Computed values

Li2Sr3Zn2P4 (lithium strontium zinc phosphide) in P-3m1; r2SCAN meta-GGA; electrons per atom (filled shells, Zn 3d): 10; band centre from the valence band top (filled shells, Zn 3d): -7.15 eV; electrons per atom (filled shells, P 3p): 4.9; band centre from the valence band top (filled shells, P 3p): -1.84 eV
Y2RuSn2 in C2/m; r2SCAN meta-GGA; electrons per atom (filled shells, Y 4d): 2.0; band centre from the Fermi level (filled shells, Y 4d): -2.04 eV; electrons per atom (filled shells, Ru 4d): 7.6; band centre from the Fermi level (filled shells, Ru 4d): -1.77 eV; electrons per atom (filled shells, Sn 5s): 1.3; band centre from the Fermi level (filled shells, Sn 5s): -7.75 eV
ScOsB2 (scandium osmium boride) in Pnma; r2SCAN meta-GGA; electrons per atom (filled shells, Sc 3d): 1.9; band centre from the Fermi level (filled shells, Sc 3d): -2.73 eV; electrons per atom (filled shells, Os 5d): 6.8; band centre from the Fermi level (filled shells, Os 5d): -3.59 eV; electrons per atom (filled shells, B 2p): 2.6; band centre from the Fermi level (filled shells, B 2p): -4.76 eV
CaMnIn4S8 (calcium manganese indium sulfide) in R3m; r2SCAN meta-GGA; electrons per atom (filled shells, Mn 3d): 5.2; band centre from the Fermi level (filled shells, Mn 3d): -2.74 eV; electrons per atom (filled shells, In 5s): 0.9; band centre from the Fermi level (filled shells, In 5s): -6.74 eV; electrons per atom (filled shells, In 5p): 1.5; electrons per atom (filled shells, S 3p): 4.8
intermetallic Zr3Ir2AuAl3 in P-62m; r2SCAN meta-GGA; electrons per atom (filled shells, Zr 4d): 3.0; band centre from the Fermi level (filled shells, Zr 4d): -2.77 eV; electrons per atom (filled shells, Ir 5d): 8.0; band centre from the Fermi level (filled shells, Ir 5d): -3.22 eV; electrons per atom (filled shells, Au 5d): 9.5; band centre from the Fermi level (filled shells, Au 5d): -6.31 eV
NbVS4 in Pm; r2SCAN+rVV10; electrons per atom (filled shells, Nb 4d): 4.0; electrons per atom (filled shells, V 3d): 3.8; band centre from the valence band top (filled shells, V 3d): -2.09 eV; electrons per atom (filled shells, S 3p): 4.4; band centre from the valence band top (filled shells, S 3p): -2.86 eV
LiTlNpCl6 in P-31c; r2SCAN+U; electrons per atom (filled shells, Tl 6s): 2.0; band centre from the valence band top (filled shells, Tl 6s): -2.71 eV; electrons per atom (filled shells, Tl 6p): 0.6; electrons per atom (filled shells, Np 6d): 2.1; electrons per atom (filled shells, Np 5f): 3.8; band centre from the valence band top (filled shells, Np 5f): -0.91 eV
Ru2ZrSi in Cmcm; r2SCAN meta-GGA; electrons per atom (filled shells, Ru 4d): 7.4; band centre from the Fermi level (filled shells, Ru 4d): -2.72 eV; electrons per atom (filled shells, Zr 4d): 2.9; band centre from the Fermi level (filled shells, Zr 4d): -2.69 eV; electrons per atom (filled shells, Si 3p): 2.7; band centre from the Fermi level (filled shells, Si 3p): -4.26 eV
CrO10Si4 in P-1; r2SCAN+U; electrons per atom (filled shells, Cr 3d): 3.9; band centre from the valence band top (filled shells, Cr 3d): -3.39 eV; electrons per atom (filled shells, Si 3p): 0.9; band centre from the valence band top (filled shells, Si 3p): -5.52 eV; electrons per atom (filled shells, O 2p): 5.1; band centre from the valence band top (filled shells, O 2p): -3.73 eV
C6H15F4NS in P-1; r2SCAN+rVV10; electrons per atom (filled shells, C 2p): 3.1; band centre from the valence band top (filled shells, C 2p): -4.30 eV; electrons per atom (filled shells, H 1s): 0.7; band centre from the valence band top (filled shells, H 1s): -4.59 eV; electrons per atom (filled shells, N 2p): 3.4; band centre from the valence band top (filled shells, N 2p): -4.59 eV
K2Po3Ti in C2/c; r2SCAN+rVV10; electrons per atom (filled shells, K 3p): 6.0; band centre from the valence band top (filled shells, K 3p): -14.54 eV; electrons per atom (filled shells, Ti 3d): 2.7; band centre from the valence band top (filled shells, Ti 3d): -1.91 eV; electrons per atom (filled shells, Po 6p): 4.7; band centre from the valence band top (filled shells, Po 6p): -1.97 eV
KZr2Te6 (potassium zirconium telluride) in Amm2; r2SCAN+rVV10; electrons per atom (filled shells, K 3p): 6.0; band centre from the Fermi level (filled shells, K 3p): -14.98 eV; electrons per atom (filled shells, Zr 4d): 2.9; band centre from the Fermi level (filled shells, Zr 4d): -2.80 eV; electrons per atom (filled shells, Te 5s): 1.8; band centre from the Fermi level (filled shells, Te 5s): -11.43 eV
K2Rh2NpS6 in C2/m; r2SCAN meta-GGA; electrons per atom (filled shells, K 3p): 6.0; band centre from the valence band top (filled shells, K 3p): -14.39 eV; electrons per atom (filled shells, Rh 4d): 7.8; band centre from the valence band top (filled shells, Rh 4d): -2.74 eV; electrons per atom (filled shells, Np 6d): 2.4; electrons per atom (filled shells, Np 5f): 4.0
YZrRhCu in F-43m; r2SCAN meta-GGA; electrons per atom (filled shells, Cu 3d): 9.7; band centre from the Fermi level (filled shells, Cu 3d): -3.33 eV
intermetallic Ag2Au5Al3 in C2/c; r2SCAN meta-GGA; electrons per atom (filled shells, Ag 4d): 9.8; band centre from the Fermi level (filled shells, Ag 4d): -5.01 eV; electrons per atom (filled shells, Au 5d): 9.7; band centre from the Fermi level (filled shells, Au 5d): -5.42 eV; electrons per atom (filled shells, Al 3p): 2.5; band centre from the Fermi level (filled shells, Al 3p): -4.41 eV
Ag2Br2HgTe in Cmc21; r2SCAN+rVV10; electrons per atom (filled shells, Ag 4d): 9.9; band centre from the valence band top (filled shells, Ag 4d): -2.84 eV; electrons per atom (filled shells, Hg 5d): 9.9; band centre from the valence band top (filled shells, Hg 5d): -6.80 eV; electrons per atom (filled shells, Te 5s): 1.9; band centre from the valence band top (filled shells, Te 5s): -11.19 eV
La2MnAlO6 (lanthanum manganese aluminum oxide) in P4/mmm; r2SCAN+U; electrons per atom (filled shells, La 5d): 1.1; band centre from the Fermi level (filled shells, La 5d): -5.05 eV; electrons per atom (filled shells, La 4f): 0.2; band centre from the Fermi level (filled shells, La 4f): -4.02 eV; electrons per atom (filled shells, Mn 3d): 4.9; band centre from the Fermi level (filled shells, Mn 3d): -4.73 eV
Ca2Ni3CuSn4 in P-4m2; r2SCAN meta-GGA; electrons per atom (filled shells, Ni 3d): 9.0; band centre from the Fermi level (filled shells, Ni 3d): -1.75 eV; electrons per atom (filled shells, Cu 3d): 9.8; band centre from the Fermi level (filled shells, Cu 3d): -3.33 eV; electrons per atom (filled shells, Sn 5s): 1.5; band centre from the Fermi level (filled shells, Sn 5s): -7.69 eV
La8IrCu2 in C2/m; r2SCAN meta-GGA; electrons per atom (filled shells, La 5d): 2.3; band centre from the Fermi level (filled shells, La 5d): -1.39 eV; electrons per atom (filled shells, La 4f): 0.1; band centre from the Fermi level (filled shells, La 4f): -1.27 eV; electrons per atom (filled shells, Ir 5d): 8.0; band centre from the Fermi level (filled shells, Ir 5d): -2.61 eV
intermetallic CoZn4 in I4/mmm; r2SCAN meta-GGA; electrons per atom (filled shells, Co 3d): 8.0; band centre from the Fermi level (filled shells, Co 3d): -2.24 eV; electrons per atom (filled shells, Zn 3d): 10; band centre from the Fermi level (filled shells, Zn 3d): -7.97 eV
Ca4Co3C5 (calcium cobalt carbide) in P-1; r2SCAN meta-GGA; electrons per atom (filled shells, Co 3d): 7.8; band centre from the valence band top (filled shells, Co 3d): -2.03 eV; electrons per atom (filled shells, C 2p): 3.5; band centre from the valence band top (filled shells, C 2p): -4.44 eV
CrRh4CuAl2 in P4/mmm; r2SCAN meta-GGA; electrons per atom (filled shells, Al 3p): 2.1; band centre from the Fermi level (filled shells, Al 3p): -3.85 eV
intermetallic Ba2Mg5In3 in P-4m2; r2SCAN meta-GGA; electrons per atom (filled shells, Ba 5p): 6.0; band centre from the Fermi level (filled shells, Ba 5p): -13.93 eV; electrons per atom (filled shells, In 5s): 1.4; band centre from the Fermi level (filled shells, In 5s): -5.48 eV; electrons per atom (filled shells, In 5p): 2.9; band centre from the Fermi level (filled shells, In 5p): -2.01 eV
AsLaMn2N2 in P21/m; r2SCAN meta-GGA; electrons per atom (filled shells, As 4s): 1.6; band centre from the Fermi level (filled shells, As 4s): -11.55 eV; electrons per atom (filled shells, As 4p): 3.6; band centre from the Fermi level (filled shells, As 4p): -3.53 eV; electrons per atom (filled shells, N 2p): 4.0; band centre from the Fermi level (filled shells, N 2p): -4.14 eV